Crystal  Symmetry  Case  Theory  Remark  Result  observed
Li4(OH)3Cl  P2_1/m, monoclinic  -  r2SCAN meta-GGA  -  specific heat at constant volume at 298 K 1.57 kJ/(kg K)  -
CdZnTe2  R3m, rhombohedral  -  r2SCAN and r2SCAN+rVV10  signs depend on the cell's orientation  Pockels tensor component r33 (electronic part) -5.62 pm/V; Pockels tensor component r22 (electronic part) 3.26 pm/V; Pockels tensor component r51 (electronic part) 2.16 pm/V; Pockels tensor component r13 (electronic part) 2.18 pm/V  -
GdCu2O4  C2/c, monoclinic  absolute temperature 600 K  r2SCAN meta-GGA  -  phonon thermal conductivity along the a axis 6.5 W/m-K; b-direction phonon thermal conductivity kph 7.4 W/m-K; phonon thermal conductivity parallel to c 6.6 W/m-K  -
SrGeO3  P-1, triclinic  -  r2SCAN meta-GGA  -  static dielectric constant κ 9.0  SrGeO3 (perovskite, Pm-3m): static permittivity 100 (approximate, powdered compact, capacitance at 100 kHz, decompressed high-pressure phase, far-IR reflectivity and capacitance)
AlOCl  Pmmn, orthorhombic  holes  r2SCAN+SOC  -  Seebeck coefficient α for a doping density of 1e+18/cm³ at 600 K 763 μV/K; Seebeck coefficient α for a doping density of 1e+19/cm³ at 600 K 565 μV/K; Seebeck coefficient α for a doping density of 1e+20/cm³ at 600 K 367 μV/K; Seebeck coefficient α for a doping density of 1e+21/cm³ at 600 K 179 μV/K  -
DyPdPb  P-62m  -  r2SCAN meta-GGA  without LO-TO splitting  ω_max(Γ) 148 cm⁻¹  -
Ba3Sr9Al4O16F4  P422  -  r2SCAN meta-GGA  signs depend on the cell's orientation  ionic Pockels coefficient r41 -0.24 pm/V  -
Ho2CuGe4O12  P-1, triclinic  -  r2SCAN meta-GGA  4f levels left out  energy above hull (E_hull) 27 meV per atom; density 5.85 g/cc; M_tot (excl. 4f) 1 μB per formula unit  -